Relaxed structures from a DFT study of a Ga dangling bond (backed by two As and one O) near the interface of Al2O3 on cation-terminated In0.5Ga0.5As(001)

They can include metastable forms and reference structures, such as a clean host or a free molecule. Learned potentials proposed many of the starting structures, and made any amorphous part.

A reaction's end (Al58As48FGa28H3In28O98), relaxed in r2SCAN:
264
Lattice="11.849 0 0 0 11.7451 0 0.4268 0.5867 31.418" pbc="T T T"
In 6.536 5.639 0.021
In 0.477 0.116 0.07
Ga 9.103 3.139 0.098
O 7.893 10.604 0.134
Ga 2.677 3.312 0.245
In 11.436 6.615 0.276
In 6.145 0.068 0.459
Ga 2.925 9.175 0.865
Ga 8.987 9.283 0.857
As 4.401 4.742 1.518
As 7.666 1.814 1.661
As 10.274 4.712 1.661
As 1.702 1.669 1.833
As 1.564 7.468 1.829
As 7.552 7.47 1.751
As 10.568 10.78 1.891
As 4.444 10.631 2.013
In 0.069 3.221 3.124
In 5.944 3.271 3.081
Ga 9.042 0.367 3.229
Ga 3.124 6.082 3.191
Ga 8.905 6.074 3.247
In 6.021 8.964 3.291
In 0.104 9.114 3.323
Ga 3.029 0.349 3.402
As 1.715 4.633 4.637
As 7.663 10.538 4.629
As 4.488 1.797 4.722
As 10.335 1.837 4.717
As 7.546 4.627 4.697
As 4.359 7.587 4.735
As 10.322 7.568 4.679
As 1.711 10.544 4.798
In 6.063 0.241 6.138
In 0.122 6.122 6.122
Ga 8.985 9.07 6.135
In 11.914 0.307 6.168
Ga 3.065 3.215 6.162
Ga 8.948 3.222 6.187
In 6.002 6.132 6.175
Ga 3.054 9.075 6.233
As 1.7 1.75 7.631
As 7.621 1.72 7.647
As 4.412 4.666 7.647
As 10.354 4.675 7.618
As 1.681 7.591 7.649
As 7.612 7.622 7.619
As 4.45 10.549 7.641
As 10.335 10.538 7.616
Ga 8.989 0.249 9.102
Ga 3.064 0.27 9.086
In 6.019 3.196 9.108
In 11.94 3.202 9.109
Ga 3.056 6.129 9.1
Ga 8.995 6.149 9.068
In 6.019 9.069 9.122
In 11.919 9.069 9.097
As 7.634 4.692 10.546
As 1.679 10.547 10.54
As 4.421 1.729 10.569
As 10.358 1.71 10.577
As 1.681 4.694 10.569
As 4.432 7.564 10.575
As 10.355 7.569 10.574
As 7.632 10.526 10.577
In 6.061 0.289 12.031
Ga 3.051 3.221 11.999
Ga 9.002 3.225 12.003
Ga 3.019 9.037 11.969
Ga 8.974 9.017 12.021
In 11.954 0.245 12.069
In 6.06 6.132 12.078
In 11.959 6.137 12.094
As 4.415 10.488 13.362
As 1.676 1.81 13.479
As 7.643 1.807 13.482
As 4.432 4.644 13.497
As 10.375 4.63 13.544
As 10.337 10.454 13.474
As 1.689 7.642 13.556
As 7.666 7.575 13.581
Ga 3.095 12.01 14.741
Ga 9.001 11.998 14.842
Ga 3.08 6.122 14.944
In 5.989 9.107 14.912
In 5.997 3.189 15.02
In 11.944 3.199 15.1
Ga 9.045 6.061 15.064
In 11.827 8.988 15.072
As 1.646 10.689 16.205
As 4.507 1.472 16.333
As 7.47 10.761 16.285
As 10.397 1.507 16.438
As 4.536 7.522 16.421
As 7.703 4.513 16.533
As 1.766 4.715 16.481
As 10.395 7.44 16.686
Ga 2.931 9.04 17.416
Ga 8.775 9.125 17.489
Ga 3.069 2.92 17.609
In 6.516 6.412 17.824
Ga 8.935 2.744 17.948
In 0.458 0.473 18.008
O 1.532 8.017 18.147
In 6.098 0.39 18.267
In 0.505 6.198 18.314
O 7.394 8.182 18.385
O 1.625 2.135 18.576
O 7.854 1.499 18.914
O 4.323 3.357 18.937
H 9.828 3.521 18.938
O 2.829 10.035 19.085
O 8.762 10.192 19.107
O 3.302 6.035 19.52
O 4.351 0.718 19.597
Al 1.364 8.997 19.586
Al 7.242 9.318 19.75
O 5.746 10.272 19.659
O 0.724 4.64 19.771
Al 4.536 4.875 19.767
O 6.006 5.879 19.789
O 11.512 9.36 19.822
O 11.68 11.785 19.942
Al 1.172 2.975 20.06
F 8.825 5.487 20.072
Al 10.207 10.667 20.112
Al 4.059 10.802 20.138
H 8.75 4.619 20.474
O 11.847 7 20.48
Al 4.384 2.266 20.555
Al 8.043 1.536 20.729
O 11.512 2.515 20.84
O 6.3 2.269 20.885
Al 3.1 6.841 21.008
O 2.293 8.358 20.952
O 9.604 0.533 21.108
O 2.616 2.949 21.084
O 7.211 8.246 21.195
Al 0.482 5.54 21.252
Al 6.213 6.751 21.349
Al 11.031 8.369 21.332
O 8.646 3.195 21.409
O 4.747 4.061 21.365
O 9.611 9.575 21.404
Al 11.462 0.852 21.619
O 3.233 10.645 21.804
Al 6.577 3.753 21.924
O 7.375 11.976 21.898
Al 10.363 3.305 21.962
O 2.141 5.682 22.013
O 4.563 6.954 21.984
O 4.336 1.238 22.164
O 11.003 4.933 22.255
O 1.28 0.933 22.39
Al 3.074 4.095 22.444
O 6.907 5.469 22.369
O 9.932 7.43 22.481
Al 8.52 8.58 22.487
O 0.365 9.087 22.514
Al 2.184 9.279 22.474
Al 6.014 1.11 22.604
Al 9.008 11.522 22.791
Al 2.911 12.133 22.812
O 10.888 11.465 23.024
O 11.047 2.342 23.272
O 6.547 2.722 23.349
Al 10.302 6.06 23.495
O 1.632 3.754 23.616
O 2.903 8.117 23.636
O 4.19 4.759 23.692
O 8.568 9.996 23.66
Al 1.069 2.066 23.798
Al 3.83 6.575 23.797
O 7.631 7.711 23.827
Al 11.83 10.247 23.816
O 8.863 1.203 23.934
Al 7.283 6.015 24.049
O 1.815 10.348 24.075
O 8.967 5.199 24.235
O 6.2 0.48 24.366
O 2.83 1.302 24.356
O 11.779 6.38 24.448
Al 7.357 1.801 24.596
Al 1.205 5.121 24.73
O 5.308 6.823 24.728
Al 10.338 1.692 24.904
Al 2.423 8.995 25.101
Al 8.199 8.961 25.089
O 12.118 1.451 25.24
Al 5.057 4.666 25.247
O 6.818 4.799 25.249
O 2.659 5.947 25.249
O 11.042 9.571 25.235
O 6.374 9.559 25.386
O 9.495 7.579 25.554
Al 8.557 4.158 25.708
Al 11.425 7.784 25.709
O 10.259 3.371 25.787
Al 6.102 11.241 25.845
Al 3.718 1.472 25.884
Al 5.418 8.173 25.891
O 4.65 3.037 25.966
O 7.85 2.535 26.065
O 1.266 8.326 26.22
O 3.75 8.764 26.22
O 9.765 0.508 26.266
O 1.057 4.313 26.312
O 4.596 11.811 26.533
O 8.609 9.713 26.691
Al 10.304 10.517 26.698
Al 0.765 1.052 26.847
O 4.553 5.37 26.908
Al 2.642 5.111 27.023
O 2.419 1.495 27.125
Al 11.441 3.672 27.094
O 11.159 6.575 27.055
Al 9.395 6.661 27.055
O 6.586 7.483 27.081
O 12.114 11.181 27.069
O 6.969 12.06 27.201
O 8.74 5.052 27.255
Al 8.479 1.288 27.366
Al 2.62 8.102 27.602
Al 4.881 3.669 27.739
O 11.57 2.073 27.872
O 1.938 6.458 27.985
Al 7.643 8.848 28.03
Al 5.617 6.342 28.13
O 3.127 3.815 28.212
O 10.834 9.454 28.21
O 4.182 7.567 28.415
O 6.065 9.722 28.436
Al 5.438 12.103 28.354
O 4.938 2.093 28.466
O 8.811 2.672 28.537
O 6.286 4.623 28.479
Al 12.127 6.211 28.451
O 8.875 7.472 28.465
Al 12.226 10.414 28.624
Al 8.03 4.227 28.722
O 11.768 4.499 28.691
O 1.975 9.528 28.694
Al 3.105 1.957 28.761
O 9.257 12.055 28.816
O 3.732 11.903 29.146
Al 10.584 1.408 29.232
Al 5.209 8.575 29.433
Al 10.001 8.48 29.461
O 8.447 9.51 29.518
O 6.204 7.125 29.747
O 11.446 7.189 29.681
O 11.767 11.77 29.726
Al 3.039 10.478 29.768
Al 8.095 11.168 29.792
O 6.538 12.032 29.833
O 1.737 2.131 29.916
Al 0.655 3.538 30.024
O 8.34 4.756 30.437
O 10.906 2.678 30.57
O 4.195 9.387 30.59
H 4.141 3.249 30.691
O 1.506 4.651 31.072
O 10.465 8.818 31.181
O 2.151 10.782 31.254

A reaction's end (Al58As48FGa28H3In28O98), relaxed in r2SCAN:
264
Lattice="11.849 0 0 0 11.7451 0 0.4268 0.5867 31.418" pbc="T T T"
In 6.539 5.63 0.019
In 0.46 0.129 0.055
Ga 9.107 3.143 0.101
O 7.886 10.615 0.119
Ga 2.663 3.315 0.24
In 11.446 6.613 0.274
In 6.143 0.08 0.448
Ga 8.982 9.293 0.836
Ga 2.914 9.193 0.861
As 4.392 4.748 1.513
As 7.658 1.825 1.66
As 10.268 4.723 1.663
As 7.545 7.481 1.738
As 1.684 1.676 1.828
As 1.56 7.484 1.831
As 10.553 10.794 1.883
As 4.437 10.647 2.006
In 0.058 3.229 3.123
In 5.933 3.282 3.079
Ga 9.03 0.38 3.224
Ga 3.121 6.096 3.184
Ga 8.894 6.091 3.24
In 6.011 8.974 3.279
In 0.088 9.129 3.313
Ga 3.017 0.36 3.394
As 1.706 4.646 4.628
As 7.648 10.552 4.621
As 4.473 1.81 4.718
As 10.32 1.851 4.718
As 7.533 4.645 4.693
As 4.348 7.603 4.732
As 10.307 7.586 4.674
As 1.695 10.557 4.793
In 6.048 0.255 6.128
In 0.112 6.136 6.104
Ga 8.968 9.089 6.13
In 11.898 0.318 6.166
Ga 3.05 3.227 6.156
Ga 8.933 3.243 6.185
In 5.989 6.148 6.174
Ga 3.035 9.088 6.227
As 7.599 1.74 7.641
As 1.68 1.766 7.628
As 4.393 4.681 7.642
As 10.346 4.701 7.61
As 1.656 7.604 7.643
As 7.596 7.644 7.618
As 4.429 10.568 7.632
As 10.313 10.556 7.619
Ga 3.041 0.283 9.08
Ga 8.966 0.277 9.1
In 5.995 3.211 9.105
In 11.916 3.217 9.103
Ga 3.029 6.138 9.091
Ga 8.993 6.181 9.058
In 5.995 9.092 9.113
In 11.887 9.072 9.095
As 7.64 4.707 10.514
As 1.651 10.552 10.528
As 4.391 1.744 10.569
As 10.335 1.736 10.581
As 1.657 4.703 10.574
As 4.402 7.579 10.556
As 10.324 7.599 10.604
As 7.599 10.559 10.57
In 6.033 0.317 12.035
Ga 3.014 3.22 12.006
Ga 8.983 3.261 12.01
In 6.079 6.167 12.011
Ga 2.982 9.036 11.955
Ga 8.934 9.076 12.039
In 11.928 0.248 12.054
In 11.933 6.136 12.104
As 4.372 10.5 13.337
As 4.479 4.659 13.423
As 1.623 1.807 13.498
As 7.622 1.84 13.483
As 10.281 10.533 13.499
As 10.325 4.669 13.583
As 7.606 7.617 13.569
As 1.641 7.669 13.563
Ga 3.031 11.967 14.742
Ga 3.137 6.147 14.831
Ga 8.975 0.353 14.924
In 5.966 9.18 14.91
In 5.971 3.202 15.018
In 11.755 3.078 15.12
Ga 9.05 6.202 15.083
In 11.664 8.943 15.067
As 1.983 4.404 16.172
As 1.54 10.63 16.175
As 4.563 1.356 16.282
As 7.451 10.791 16.323
As 4.46 7.592 16.395
As 7.634 4.616 16.571
As 10.47 1.375 16.655
As 10.385 7.435 16.768
Ga 2.818 9.051 17.485
Ga 8.805 9.173 17.494
Ga 8.637 2.567 17.643
Ga 3.195 2.738 17.631
In 6.42 6.574 17.831
In 1.725 5.73 18.247
O 1.559 7.81 18.211
In 6.027 0.35 18.316
O 7.409 8.262 18.395
In 1.198 11.745 18.501
O 1.706 2.054 18.618
O 7.831 1.471 18.89
O 4.367 3.319 18.94
O 2.799 10.193 19.011
O 8.761 10.23 19.157
O 3.389 5.839 19.541
H 9.448 5.971 19.528
O 4.238 0.714 19.587
Al 0.967 8.351 19.748
O 5.724 10.3 19.687
O 0.79 4.625 19.771
Al 4.894 4.789 19.777
O 5.775 6.395 19.799
O 11.331 9.246 19.809
Al 7.244 9.373 19.777
F 6.728 4.217 19.866
H 8.948 5.547 19.884
Al 1.206 2.927 20.08
O 11.808 11.656 20.129
Al 10.211 10.683 20.152
Al 4.031 10.797 20.166
Al 4.375 2.227 20.609
Al 8.062 1.428 20.729
O 11.937 7.086 20.695
O 11.509 2.495 20.781
O 6.268 2.027 20.896
O 2.377 8.296 20.859
Al 3.233 6.781 21.007
O 9.654 0.515 21.082
O 2.63 2.912 21.119
Al 0.537 5.521 21.26
O 7.223 8.351 21.253
O 8.645 3.069 21.38
O 4.782 4.005 21.388
Al 6.217 6.871 21.435
Al 10.937 8.426 21.467
O 9.597 9.677 21.539
Al 11.478 0.866 21.695
Al 6.782 3.708 21.672
O 3.225 10.601 21.802
Al 10.339 3.283 21.897
O 7.427 11.868 21.917
O 2.202 5.664 21.978
O 4.577 6.992 22.096
O 4.328 1.15 22.197
O 10.991 4.929 22.174
O 6.983 5.491 22.267
O 1.302 0.93 22.425
Al 3.142 4.085 22.439
Al 2.197 9.235 22.404
Al 6.045 1.096 22.548
O 9.866 7.43 22.503
O 0.382 9.139 22.501
Al 8.469 8.62 22.565
Al 9.028 11.458 22.812
Al 2.905 12.068 22.884
O 10.892 11.486 23.096
O 11.065 2.332 23.212
O 6.631 2.745 23.224
Al 10.331 6.03 23.455
O 1.635 3.78 23.603
O 2.838 8.113 23.637
O 4.182 4.787 23.714
Al 1.117 2.085 23.806
Al 3.788 6.586 23.843
O 7.576 7.678 23.848
O 8.552 9.979 23.76
Al 11.879 10.287 23.844
O 8.881 1.187 23.911
Al 7.38 5.94 23.956
O 1.859 10.403 24.064
O 9.019 5.146 24.188
O 6.213 0.521 24.348
O 2.839 1.337 24.376
O 11.784 6.373 24.417
Al 7.376 1.847 24.516
Al 1.207 5.113 24.743
O 5.216 6.83 24.823
Al 10.352 1.67 24.864
Al 8.158 8.927 25.147
Al 2.42 9.029 25.095
O 12.128 1.467 25.226
O 6.852 4.831 25.217
O 11.062 9.563 25.224
Al 5.082 4.751 25.251
O 2.635 5.959 25.28
O 6.356 9.572 25.413
O 9.483 7.567 25.551
Al 8.578 4.146 25.695
Al 11.427 7.784 25.697
O 10.271 3.357 25.763
Al 6.113 11.279 25.819
Al 3.741 1.52 25.89
Al 5.393 8.194 25.935
O 7.854 2.533 26.026
O 4.669 3.088 25.964
O 9.776 0.498 26.246
O 1.265 8.335 26.205
O 3.731 8.824 26.229
O 1.055 4.31 26.321
O 4.61 11.847 26.524
O 8.614 9.696 26.72
Al 10.305 10.511 26.691
Al 0.774 1.063 26.836
O 4.557 5.388 26.94
Al 2.644 5.124 27.034
O 11.165 6.581 27.044
O 2.426 1.516 27.123
Al 11.434 3.668 27.087
Al 9.399 6.662 27.06
O 6.601 7.501 27.099
O 12.123 11.188 27.055
O 8.762 5.044 27.241
O 6.974 12.062 27.199
Al 8.485 1.282 27.329
Al 2.613 8.124 27.595
Al 4.887 3.687 27.735
O 11.574 2.075 27.866
O 1.939 6.475 27.992
Al 5.627 6.351 28.137
Al 7.652 8.841 28.059
O 3.129 3.827 28.22
O 10.844 9.456 28.206
Al 5.441 12.124 28.341
Al 12.128 6.215 28.446
O 4.191 7.598 28.393
O 4.939 2.111 28.461
O 8.842 2.668 28.509
O 6.309 4.627 28.471
O 8.886 7.461 28.482
O 6.09 9.728 28.476
Al 12.225 10.432 28.616
Al 8.049 4.221 28.71
O 11.758 4.505 28.684
O 1.971 9.544 28.693
Al 3.106 1.972 28.759
O 9.249 12.049 28.795
O 3.736 11.915 29.139
Al 10.557 1.425 29.211
Al 5.206 8.582 29.443
Al 10.018 8.481 29.464
O 8.467 9.506 29.537
O 11.451 7.19 29.681
O 11.752 11.785 29.715
O 6.187 7.122 29.759
Al 3.038 10.493 29.762
Al 8.084 11.168 29.773
O 6.537 12.055 29.824
O 1.736 2.142 29.916
Al 0.647 3.544 30.014
O 8.347 4.748 30.429
O 10.899 2.684 30.564
O 4.182 9.394 30.592
H 4.137 3.255 30.695
O 1.493 4.659 31.066
O 10.481 8.822 31.186
O 2.147 10.802 31.247

A reaction's end (Al58As48FGa28H3In28O98), relaxed in HSE06:
264
Lattice="11.849 0 0 0 11.7451 0 0.4268 0.5867 31.418" pbc="T T T"
In 6.512 5.639 0.027
In 0.502 0.102 0.078
Ga 9.085 3.13 0.075
O 7.872 10.584 0.126
Ga 2.67 3.303 0.239
In 11.416 6.611 0.274
In 6.145 0.051 0.462
Ga 2.93 9.162 0.848
Ga 8.97 9.269 0.844
As 4.402 4.728 1.526
As 7.657 1.805 1.658
As 10.266 4.701 1.653
As 1.696 1.668 1.837
As 1.551 7.468 1.823
As 7.538 7.459 1.759
As 10.563 10.767 1.879
As 4.445 10.618 2.015
In 0.06 3.22 3.123
In 5.945 3.262 3.084
Ga 9.04 0.363 3.221
Ga 3.116 6.081 3.186
Ga 8.904 6.067 3.245
In 6.018 8.958 3.298
In 0.098 9.112 3.319
Ga 3.028 0.342 3.401
As 1.701 4.634 4.635
As 7.654 10.539 4.629
As 4.487 1.795 4.723
As 10.332 1.833 4.716
As 7.538 4.625 4.698
As 4.354 7.584 4.736
As 10.321 7.567 4.678
As 1.699 10.543 4.796
In 6.058 0.243 6.138
In 0.116 6.124 6.122
Ga 8.98 9.071 6.135
In 11.909 0.308 6.167
Ga 3.058 3.216 6.16
Ga 8.943 3.223 6.188
In 5.996 6.131 6.174
Ga 3.047 9.076 6.232
As 7.608 1.724 7.65
As 1.687 1.754 7.632
As 4.408 4.67 7.647
As 10.349 4.683 7.619
As 7.6 7.625 7.619
As 10.332 10.543 7.617
As 4.446 10.554 7.641
As 1.667 7.595 7.65
Ga 3.056 0.276 9.088
Ga 8.981 0.256 9.104
In 6.011 3.203 9.109
In 11.93 3.209 9.106
Ga 3.048 6.135 9.101
Ga 8.987 6.158 9.073
In 6.012 9.075 9.119
In 11.913 9.077 9.098
As 7.62 4.7 10.55
As 1.664 10.556 10.545
As 4.415 1.738 10.572
As 10.353 1.72 10.577
As 1.664 4.702 10.568
As 4.428 7.575 10.577
As 10.347 7.588 10.58
As 7.616 10.535 10.578
In 6.05 0.298 12.031
Ga 3.035 3.23 11.999
Ga 8.992 3.234 12.005
Ga 3.011 9.047 11.972
Ga 8.964 9.038 12.032
In 11.943 0.259 12.071
In 6.052 6.145 12.078
In 11.949 6.152 12.09
As 4.405 10.505 13.368
As 1.658 1.819 13.488
As 7.628 1.815 13.485
As 10.368 4.646 13.542
As 4.417 4.661 13.49
As 10.324 10.489 13.49
As 7.651 7.589 13.585
As 1.673 7.654 13.557
Ga 3.079 12.018 14.757
Ga 8.988 0.287 14.876
Ga 3.068 6.135 14.947
In 5.985 9.133 14.912
In 5.962 3.188 14.998
In 11.941 3.231 15.098
Ga 9.039 6.077 15.064
In 11.813 9.007 15.063
As 1.617 10.702 16.22
As 4.502 1.48 16.343
As 7.462 10.769 16.305
As 4.525 7.55 16.407
As 10.394 1.569 16.473
As 7.645 4.536 16.507
As 1.765 4.721 16.493
As 10.401 7.453 16.677
Ga 2.916 9.053 17.424
Ga 8.765 9.117 17.501
Ga 3.07 2.924 17.637
In 6.477 6.434 17.828
Ga 8.84 2.764 17.931
In 0.444 0.493 18.021
O 1.538 8.012 18.162
In 6.081 0.385 18.28
In 0.506 6.208 18.315
O 7.353 8.203 18.368
O 1.617 2.141 18.589
O 7.842 1.491 18.922
O 4.336 3.348 18.949
H 9.655 3.609 18.992
O 2.834 10.029 19.094
O 8.768 10.166 19.12
H 9.217 4.942 19.318
F 9.061 5.863 19.468
O 3.348 6.022 19.532
O 4.351 0.716 19.602
Al 1.376 8.982 19.605
O 5.748 10.28 19.674
O 0.71 4.636 19.767
Al 4.567 4.852 19.799
O 6.046 5.849 19.791
Al 7.234 9.311 19.756
O 11.531 9.356 19.843
O 11.666 11.782 19.936
Al 1.167 2.975 20.078
Al 10.213 10.647 20.126
Al 4.057 10.804 20.149
O 11.874 6.996 20.483
Al 4.401 2.263 20.577
Al 8.04 1.488 20.747
O 11.489 2.511 20.831
O 6.305 2.225 20.894
Al 3.118 6.825 21.015
O 2.321 8.348 20.959
O 9.6 0.498 21.109
O 2.619 2.951 21.09
O 7.216 8.224 21.19
Al 0.489 5.531 21.255
Al 11.043 8.354 21.339
O 4.775 4.031 21.379
Al 6.227 6.722 21.355
O 9.621 9.546 21.407
O 8.606 3.112 21.482
Al 11.453 0.848 21.62
O 3.224 10.646 21.805
Al 6.733 3.701 21.906
O 7.377 11.948 21.921
Al 10.328 3.295 21.958
O 2.148 5.671 22.008
O 4.581 6.933 21.988
O 4.34 1.221 22.173
O 10.991 4.923 22.236
O 1.276 0.939 22.386
Al 3.095 4.092 22.443
O 6.957 5.446 22.352
O 9.937 7.406 22.472
Al 8.527 8.557 22.484
O 0.378 9.065 22.52
Al 2.194 9.27 22.475
Al 6.019 1.104 22.61
Al 9.016 11.498 22.798
Al 2.905 12.134 22.814
O 10.9 11.445 23.009
O 11.039 2.338 23.268
O 6.567 2.703 23.351
Al 10.311 6.044 23.492
O 1.636 3.753 23.613
O 2.916 8.111 23.632
O 4.186 4.764 23.698
O 8.579 9.967 23.655
Al 1.061 2.071 23.79
Al 3.837 6.569 23.802
O 7.635 7.692 23.825
Al 11.839 10.231 23.81
O 8.882 1.161 23.951
Al 7.312 5.991 24.036
O 1.82 10.335 24.07
O 8.983 5.184 24.24
O 6.209 0.471 24.377
O 2.826 1.295 24.359
O 11.782 6.367 24.444
Al 7.378 1.778 24.588
Al 1.213 5.116 24.727
O 5.303 6.819 24.74
Al 10.337 1.694 24.918
Al 8.204 8.948 25.085
Al 2.428 8.982 25.093
O 12.116 1.463 25.237
Al 5.064 4.679 25.245
O 6.826 4.798 25.242
O 11.054 9.566 25.233
O 2.658 5.948 25.25
O 6.383 9.558 25.395
O 9.503 7.574 25.547
Al 8.56 4.154 25.719
Al 11.429 7.778 25.703
O 10.264 3.372 25.801
Al 3.724 1.482 25.883
Al 5.422 8.172 25.894
Al 6.115 11.242 25.86
O 7.868 2.527 26.045
O 4.644 3.051 25.967
O 1.272 8.32 26.212
O 3.753 8.767 26.212
O 9.777 0.514 26.291
O 1.059 4.318 26.311
O 4.614 11.833 26.541
O 8.623 9.71 26.679
Al 10.314 10.517 26.691
Al 0.77 1.058 26.838
O 4.549 5.377 26.906
Al 2.641 5.118 27.016
O 2.423 1.498 27.121
Al 11.45 3.673 27.098
O 11.16 6.58 27.055
Al 9.397 6.668 27.053
O 6.59 7.487 27.085
O 12.124 11.187 27.061
O 6.982 12.065 27.217
O 8.729 5.068 27.255
Al 8.486 1.308 27.38
Al 2.628 8.104 27.591
Al 4.869 3.683 27.734
O 11.583 2.075 27.877
O 1.943 6.465 27.981
Al 7.655 8.857 28.022
Al 5.613 6.35 28.128
O 3.12 3.823 28.206
O 10.85 9.464 28.204
Al 12.133 6.216 28.446
O 4.188 7.576 28.404
O 6.087 9.717 28.442
Al 5.443 12.136 28.354
O 4.932 2.115 28.471
O 8.747 2.698 28.525
O 6.266 4.64 28.48
O 8.883 7.483 28.461
Al 0.399 10.412 28.605
Al 8.003 4.249 28.721
O 11.775 4.504 28.689
O 1.993 9.537 28.68
Al 3.103 1.967 28.755
O 9.266 12.093 28.847
O 3.741 11.915 29.139
Al 10.64 1.374 29.244
Al 10.011 8.489 29.449
Al 5.218 8.575 29.423
O 8.47 9.532 29.494
O 11.465 7.199 29.678
O 11.802 11.755 29.727
O 6.192 7.121 29.756
Al 3.056 10.486 29.754
Al 8.09 11.181 29.781
O 6.534 12.045 29.838
O 1.737 2.13 29.916
Al 0.654 3.534 30.019
O 8.315 4.764 30.443
O 10.9 2.675 30.555
O 4.202 9.387 30.577
H 4.143 3.243 30.688
O 1.5 4.637 31.075
O 10.445 8.794 31.18
O 2.172 10.784 31.241
